Relaxed structures from a DFT study of interstitial H near the interface of Al2O3 on Al0.25Ga0.75N(0001)

They can include metastable forms and reference structures, such as a clean host or a free molecule. Learned potentials proposed many of the starting structures, and made any amorphous part.

A periodic cell (Al142Ga112H9N150O158, charge +1), relaxed in HSE06:
571
Lattice="11.037 11.47 0 -11.92 11.47 0 -0.3357 -0.4538 23.5157" pbc="T T T"
N -8.429 12.356 0.017
N 3.052 12.373 0.001
N -6.342 14.65 0.043
N 5.144 14.661 0.04
N 2.534 4.001 0.122
N -0.514 4.801 0.136
N -3.614 5.504 0.094
N 0.807 10.096 0.067
N 2.102 15.46 0.092
N -0.964 16.26 0.123
N -4.072 16.963 0.066
N 0.359 21.562 0.066
N 0.364 1.685 0.212
N 4.715 6.294 0.204
N -4.558 8.597 0.192
N 6.925 8.597 0.185
N 3.954 9.341 0.247
N -0.084 13.153 0.204
N -3.196 13.868 0.157
N 8.308 13.875 0.181
N 4.27 17.767 0.214
N 1.742 7.088 0.287
N -1.429 7.851 0.339
N -7.533 9.332 0.255
N -2.363 10.925 0.331
N 9.118 10.922 0.328
N -5.385 11.635 0.323
N 6.101 11.643 0.32
N 1.296 18.55 0.279
N -1.876 19.311 0.321
Al -6.747 12.93 0.73
Al 4.741 12.93 0.73
Ga -9.731 13.651 0.73
Ga 1.734 13.653 0.729
Ga -4.573 15.19 0.69
Ga 6.937 15.197 0.71
Ga -0.981 3.012 0.778
Ga 1.236 5.26 0.818
Ga -1.889 6.009 0.831
Ga -4.933 6.769 0.791
Al 3.494 7.58 0.848
Ga -8.914 10.627 0.763
Ga 2.569 10.627 0.76
Ga -0.523 11.339 0.814
Ga -1.447 14.473 0.76
Ga -7.597 15.937 0.768
Ga 3.879 15.947 0.773
Ga 0.788 16.723 0.8
Ga -2.348 17.471 0.811
Ga -5.378 18.236 0.778
Ga -0.962 22.812 0.813
Ga 0.364 8.356 0.864
Ga -2.811 9.097 0.905
Ga 8.671 9.093 0.898
Al -5.817 9.839 0.867
Al 5.672 9.841 0.861
Al -3.64 12.189 0.887
Al 7.852 12.191 0.891
Al 3.044 19.051 0.853
Ga -0.086 19.823 0.854
N -0.959 2.975 2.724
N 4.314 4.494 2.727
N -4.957 6.8 2.743
N 6.522 6.801 2.733
N 3.4 7.567 2.734
N 5.66 9.896 2.746
N -8.93 10.67 2.723
N 2.553 10.676 2.716
N -6.752 12.865 2.674
N 4.728 12.87 2.667
N -9.767 13.642 2.705
N 1.711 13.642 2.697
N -1.407 14.44 2.708
N -4.525 15.197 2.687
N 6.956 15.198 2.696
N 3.873 15.961 2.725
N 2.954 19.032 2.738
N 1.243 5.306 2.767
N -1.863 6.017 2.78
N 0.395 8.311 2.801
N -2.756 9.092 2.82
N 8.724 9.091 2.814
N -5.823 9.891 2.751
N -0.531 11.372 2.753
N 10.947 11.373 2.755
N -3.682 12.153 2.763
N 7.801 12.156 2.766
N 0.801 16.77 2.751
N -2.309 17.484 2.762
N -0.05 19.777 2.793
Ga 2.551 3.977 3.35
Ga 3.869 9.37 3.347
Al -5.422 11.654 3.34
Al 6.061 11.656 3.34
Al -8.479 12.402 3.339
Al 3.001 12.405 3.337
Ga -6.285 14.665 3.319
Ga 5.196 14.667 3.326
Ga 2.107 15.447 3.349
Ga 0.368 1.698 3.363
Ga -0.524 4.751 3.394
Ga -3.646 5.508 3.367
Ga 4.753 6.286 3.351
Al 1.685 7.048 3.38
Ga -1.409 7.811 3.391
Ga -4.529 8.581 3.41
Ga 6.952 8.58 3.404
Ga -7.615 9.368 3.351
Ga 0.81 10.12 3.4
Ga -2.318 10.891 3.396
Ga 9.163 10.889 3.396
Ga -0.079 13.169 3.356
Ga -3.19 13.947 3.354
Ga 8.296 13.947 3.362
Ga -0.971 16.218 3.378
Ga -4.091 16.974 3.356
Ga 4.309 17.757 3.356
Al 1.239 18.515 3.375
Ga -1.853 19.277 3.382
Ga 0.365 21.586 3.399
N -5.402 11.648 5.24
N 6.077 11.651 5.24
N 0.311 1.722 5.319
N -2.698 2.478 5.319
N 2.542 3.976 5.301
N -3.67 5.545 5.319
N -6.687 6.313 5.312
N 4.793 6.316 5.309
N 1.666 7.037 5.278
N -1.444 7.839 5.339
N -7.642 9.386 5.301
N 3.839 9.389 5.297
N -10.656 10.126 5.344
N 0.826 10.128 5.343
N -2.307 10.838 5.347
N 9.171 10.84 5.347
N -8.518 12.366 5.256
N 2.963 12.37 5.253
N -0.129 13.192 5.312
N -3.14 13.946 5.312
N -6.279 14.684 5.277
N 5.201 14.686 5.281
N 2.102 15.447 5.298
N -0.993 16.177 5.337
N -4.111 17.015 5.308
N 1.222 18.504 5.273
N -1.887 19.309 5.332
N -0.551 4.708 5.351
N -4.493 8.561 5.36
N 6.987 8.564 5.354
Ga 2.096 2.192 5.948
Ga -4.066 3.734 5.923
Ga 4.318 4.507 5.889
Ga -1.875 6.027 5.926
Al -4.952 6.805 5.915
Al 6.528 6.807 5.906
Ga -8.052 7.581 5.917
Ga 3.429 7.584 5.916
Ga 0.348 8.328 5.938
Al -2.747 9.085 5.932
Al 8.733 9.086 5.929
Ga -5.85 9.868 5.914
Ga 5.631 9.87 5.912
Al -8.93 10.632 5.925
Al 2.552 10.633 5.922
Ga -3.638 12.15 5.921
Ga 7.843 12.151 5.926
Ga -6.747 12.899 5.898
Ga 4.734 12.901 5.902
Ga 1.654 13.663 5.944
Al -1.419 14.428 5.941
Ga -4.509 15.204 5.912
Ga 3.877 15.977 5.894
Ga 0.779 16.724 5.948
Ga -2.318 17.497 5.916
Ga -0.096 19.797 5.935
Ga -0.091 -0.081 5.964
Al -0.975 2.958 5.951
Ga 1.224 5.255 5.954
Ga -0.532 11.389 5.959
N 4.266 4.497 7.831
N -4.952 6.805 7.804
N 6.531 6.807 7.793
N -2.73 9.095 7.827
N 8.752 9.1 7.825
N -8.915 10.607 7.825
N 2.568 10.609 7.822
N -6.764 12.916 7.849
N 3.826 15.966 7.835
N -0.06 -0.05 7.921
N 2.055 2.228 7.925
N -0.984 2.906 7.862
N -4.047 3.701 7.876
N 1.249 5.227 7.93
N -1.864 6.012 7.867
N -8.048 7.62 7.872
N 3.431 7.625 7.87
N 0.348 8.316 7.887
N -5.897 9.875 7.861
N 5.583 9.878 7.861
N -0.499 11.417 7.916
N -3.64 12.174 7.879
N 7.84 12.177 7.885
N 4.717 12.919 7.854
N 1.615 13.698 7.922
N -1.425 14.374 7.853
N -4.487 15.171 7.864
N 0.808 16.697 7.924
N -2.305 17.483 7.857
N -0.095 19.786 7.884
Ga -6.725 6.295 8.424
Ga 4.756 6.299 8.41
Ga -4.523 8.618 8.437
Ga 6.96 8.618 8.431
Al -3.177 13.918 8.448
Ga -6.298 14.705 8.433
Ga 5.181 14.708 8.447
Al 0.327 1.69 8.543
Al -2.734 2.451 8.462
Al 2.569 3.97 8.478
Ga -0.574 4.719 8.506
Ga -3.641 5.523 8.47
Ga 1.678 7.053 8.508
Ga -1.422 7.793 8.504
Al -7.625 9.378 8.468
Al 3.855 9.38 8.469
Ga -10.672 10.096 8.534
Ga 0.812 10.094 8.531
Ga -2.287 10.884 8.488
Ga 9.193 10.888 8.497
Ga -5.424 11.662 8.496
Ga 6.058 11.664 8.499
Ga -8.527 12.391 8.508
Ga 2.954 12.391 8.505
Al -0.115 13.158 8.533
Al 2.128 15.441 8.477
Ga -1.017 16.189 8.494
Ga -4.081 16.993 8.459
Ga 1.234 18.525 8.504
Ga -1.865 19.264 8.5
N -2.71 2.473 10.347
N -6.718 6.271 10.35
N 4.767 6.278 10.331
N -3.155 13.939 10.33
N 2.647 3.98 10.39
N -3.674 5.537 10.42
N -4.547 8.696 10.373
N 6.938 8.696 10.366
N -7.63 9.413 10.366
N 3.85 9.416 10.37
N -2.266 10.877 10.433
N 9.211 10.886 10.444
N -6.324 14.739 10.37
N 5.152 14.744 10.387
N 2.202 15.452 10.391
N -4.112 17.006 10.408
N -1.862 19.23 10.448
N 0.298 1.684 10.496
N -0.609 4.698 10.478
N 1.691 7.026 10.484
N -1.417 7.758 10.452
N -10.633 10.046 10.501
N 0.857 10.043 10.497
N -5.466 11.674 10.458
N 6.016 11.676 10.463
N -8.556 12.361 10.479
N 2.926 12.362 10.476
N -0.144 13.149 10.486
N -1.051 16.169 10.464
N 1.246 18.5 10.479
Ga -4.081 3.717 10.924
Ga 1.228 5.197 10.891
Ga 6.503 6.864 10.949
Ga -4.524 15.186 10.904
Ga 0.782 16.673 10.879
Al -1.028 2.933 11.043
Al 4.377 4.561 10.979
Ga -4.98 6.867 10.957
Ga -7.991 7.598 10.969
Ga 3.494 7.595 10.967
Ga -2.737 9.104 10.989
Ga 8.745 9.109 10.991
Al -5.891 9.908 10.986
Al 5.596 9.905 10.974
Ga -3.642 12.153 11.038
Ga -6.801 12.983 11.024
Ga 4.679 12.983 11.027
Ga 1.639 13.697 11.045
Al -1.475 14.402 11.016
Al 3.928 16.027 11.007
Ga 2.081 2.229 11.063
Ga 0.339 8.255 11.143
Al -8.931 10.602 11.109
Al 2.553 10.608 11.114
Ga 7.837 12.159 11.054
Ga -0.107 19.729 11.14
Ga -1.945 6.01 11.17
Ga -11.983 11.289 11.18
Ga -0.506 11.277 11.162
Ga -2.387 17.481 11.162
H -3.595 12.163 12.572
H 7.869 12.187 12.594
O 1.141 4.977 12.721
O -4.893 7.34 12.726
O 6.606 7.34 12.716
O -6.154 9.906 12.729
O 5.347 9.892 12.718
O -4.599 14.848 12.74
O -7.196 16.228 12.746
O 0.687 16.463 12.713
O -7.616 7.484 12.776
O 3.877 7.474 12.771
O -2.421 8.945 12.811
O -7.185 13.49 12.846
O -1.531 14.456 12.843
O 6.874 14.836 12.758
O 4.244 16.202 12.799
O -2.853 20.438 12.816
O -1.085 2.97 12.872
O -8.895 10.789 12.907
O 2.6 10.831 12.929
O 4.288 13.479 12.854
O 1.872 2.418 12.989
O -2.49 6.103 13.008
O -0.237 10.679 12.957
O 1.44 13.889 12.97
O -2.918 17.587 12.999
O -0.209 19.355 13.044
O -0.69 22.203 12.99
O 0.231 7.864 13.052
Al -3.759 19.125 13.548
Al -3.332 7.64 13.55
Al 5.234 14.833 13.646
Al -6.24 14.858 13.621
Al 0.07 15.005 13.601
Al 0.507 3.542 13.663
Al -6.163 8.296 13.693
Al 5.331 8.27 13.683
Al -3.179 14.339 13.727
Al -2.737 2.844 13.751
Al 3.985 6.031 13.794
Al 0.827 6.357 13.784
Al -7.325 10.731 13.833
Al 4.188 10.7 13.812
Al 3.535 17.526 13.804
Al 0.383 17.85 13.777
Al -0.915 9.177 13.921
Al -1.351 20.675 13.939
Al -8.598 13.626 13.984
Al 2.874 13.597 13.984
Al -10.347 11.158 14.189
Al 1.102 11.162 14.177
O -0.378 5.358 14.604
O 2.404 6.157 14.644
O -3.29 12.749 14.557
O 8.231 12.742 14.624
O -0.823 16.896 14.622
O 6.959 8.557 14.747
O 1.953 17.627 14.658
Al -2.157 5.698 14.793
O -4.522 8.555 14.754
O -6.391 11.867 14.82
O 5.051 11.867 14.823
O -7.775 14.995 14.846
Al -2.601 17.187 14.787
O -6.387 6.782 14.919
O 5.104 6.766 14.907
O -7.241 9.304 14.869
O 4.251 9.288 14.854
O -0.118 12.308 14.917
O 3.7 14.891 14.932
O -1.901 7.592 14.984
O -8.83 12.155 14.998
O -2.891 15.426 15.042
O -2.356 19.087 14.987
O 0.431 0.802 15.065
O -2.467 3.951 15.055
O 0.736 9.68 15.134
O -2.021 10.176 15.087
O 9.467 10.201 15.116
O 2.575 12.208 15.08
O -5.238 14.393 15.083
O 6.251 14.365 15.088
O 0.298 21.122 15.126
Al -1.843 11.899 15.183
Al 9.717 11.921 15.256
O 0.358 14.847 15.335
O 0.835 3.349 15.4
Al 6.578 12.543 15.425
Al -4.897 12.567 15.423
O -4.399 17.318 15.536
O -3.974 5.841 15.557
Al -3.483 9.536 15.835
Al 7.997 9.543 15.83
Al -4.979 7.237 16.006
Al 6.508 7.234 16.001
Al -3.986 4.126 16.185
Al -4.417 15.607 16.182
Al -0.121 4.737 16.326
Al -0.58 16.23 16.317
Al 2.356 6.329 16.415
O -4.188 11.024 16.396
O 7.236 11.008 16.394
Al -7.414 12.215 16.358
Al 4.045 12.208 16.374
Al -0.046 13.422 16.369
Al 1.906 17.804 16.429
Al 4.026 9.004 16.538
Al 0.541 1.927 16.558
Al -7.459 9.02 16.557
Al -7.56 15.32 16.588
O -8.975 8.088 16.732
O 2.51 8.085 16.707
O -1.703 12.783 16.687
Al 3.868 15.259 16.661
O -1.181 1.285 16.78
O -1.734 5.694 16.825
Al 0.989 9.093 16.763
O -2.182 17.169 16.82
Al 0.539 20.581 16.773
O 0.745 6.127 16.877
Al -1.84 7.473 16.893
O 0.309 17.575 16.927
Al -2.297 18.95 16.905
O -3.496 8.178 16.982
O -5.765 12.801 17.034
O 5.67 12.801 17.033
O -3.95 19.652 16.98
O -8.101 13.728 17.139
O -6.176 7.939 17.228
O 5.303 7.933 17.217
O 5.465 15.837 17.248
O -5.983 15.876 17.238
O 3.276 5.105 17.291
O -0.671 8.768 17.291
O 3.933 10.634 17.291
O -7.529 10.652 17.3
O 2.81 16.559 17.316
O -1.121 20.239 17.301
H 1.866 12.894 17.438
O 3.311 13.678 17.361
O -0.611 14.849 17.518
O -0.217 3.409 17.552
O -3.001 3.709 17.677
O 0.971 12.544 17.651
O -3.414 15.17 17.665
Al -4.743 11.761 17.924
Al 6.704 11.756 17.921
Al -2.306 13.845 17.945
Al -1.878 2.387 17.951
O -10.421 12.796 18
O -9.919 9.802 18.361
O 1.577 9.759 18.367
Al -2.379 5.252 18.554
O 8.03 12.57 18.641
Al -2.847 16.721 18.552
O -3.414 12.573 18.659
Al -8.657 13.702 18.817
O -1.744 7.135 18.866
Al 5.07 7.572 18.941
O -2.211 18.585 18.864
Al -6.415 7.587 18.953
Al -1.21 9.172 18.971
Al 5.521 16.063 19.046
Al -1.649 20.679 18.977
O -5.572 10.709 19.079
O 5.877 10.71 19.083
O -0.63 10.907 19.146
Al 1.078 11.316 19.089
Al -10.405 11.384 19.1
Al -6.032 16.008 19.058
O 2.1 3.586 19.217
Al 2.928 5.209 19.245
O -2.789 10.016 19.233
O 8.673 10.024 19.216
Al 4.056 10.537 19.192
Al -7.396 10.57 19.212
Al 3.12 13.774 19.201
O 1.722 14.981 19.244
Al 2.478 16.701 19.233
O -1.082 22.391 19.183
Al 0.27 3.362 19.335
O 4.65 5.913 19.306
O -7.744 8.728 19.264
O 3.738 8.709 19.268
Al -0.157 14.858 19.323
O 4.225 17.377 19.297
O 1.682 6.55 19.365
O 2.872 11.979 19.405
O -1.284 13.489 19.428
O -1.266 16.311 19.448
O 1.245 18.025 19.377
O -0.943 2.068 19.482
O -0.828 4.851 19.489
Al 1.943 8.339 19.539
O -8.528 11.992 19.468
O -7.138 14.66 19.535
Al 1.495 19.838 19.528
O -3.912 5.153 19.593
Al -2.064 11.842 19.566
Al 9.395 11.861 19.56
O 4.568 14.672 19.643
O -4.391 16.582 19.575
Al -0.183 6.568 19.699
Al -4.373 9.61 19.731
Al 7.095 9.616 19.726
Al -0.636 18.042 19.676
O -4.99 8.02 19.817
O 6.486 8.023 19.808
O -0.329 19.888 19.947
O 0.118 8.424 19.967
O -10.341 11.121 21.018
O 1.124 11.11 21.01
O 0.543 3.526 21.221
O 3.045 5.033 21.175
O -7.501 10.528 21.186
O 3.949 10.536 21.158
O -5.207 13.472 21.224
O 0.104 15.022 21.198
O 2.637 16.49 21.155
O -9.44 8.587 21.346
O -2.615 12.004 21.29
O 8.871 11.993 21.298
O 6.324 13.435 21.294
O 2.977 13.657 21.287
O 2.046 8.581 21.353
O -8.519 13.668 21.429
Al -6.699 14.322 21.423
O -6.129 16.146 21.422
O -1.125 17.739 21.439
O -2.529 3.777 21.497
O -5.643 4.719 21.49
O -0.668 6.285 21.464
O -4.249 9.686 21.501
O 7.227 9.681 21.496
Al -8.744 11.843 21.549
Al 4.909 14.365 21.54
O -2.979 15.228 21.468
Al -4.333 16.51 21.514
Al -3.855 5.072 21.551
O -3.457 6.863 21.622
O -6.663 7.563 21.599
O 4.82 7.558 21.599
O -1.456 9.2 21.632
Al 0.465 9.5 21.636
Al 2.711 11.816 21.572
O -3.911 18.31 21.603
O -1.901 20.659 21.619
Al 0.027 20.99 21.633
Al -0.873 4.468 21.741
Al 1.797 15.03 21.728
Al -1.333 15.932 21.736
Al 2.238 3.552 21.753
Al -4.859 8.002 21.766
Al 6.622 7.993 21.756
Al -3.595 13.505 21.781
Al 7.944 13.508 21.805
Al 4.467 5.809 21.852
Al -7.818 8.925 21.905
Al 3.669 8.919 21.897
Al 4.036 17.292 21.867
Al -1.845 7.465 22.03
Al -2.734 10.399 22.029
Al 8.746 10.389 22.024
Al -2.299 18.922 22.01
H 0.017 1.213 22.708
H -0.435 12.674 22.701
H 1.373 6.653 22.785
H -5.692 11.16 22.815
H 5.81 11.175 22.812
H 0.932 18.13 22.776
